Simulation summary

Ni5Cu3In4 (space group P3m1), P = 16 GPa by DFT-LDA => density of states within about 0.4 eV of the Fermi energy 0.501 states/eV per atom
In2Sb2B3N7 (space group Imm2), in the In2Al2B3N7 lattice by DFT (PBEsol) => density of states within about 0.4 eV of the Fermi energy 0.100 states/eV per atom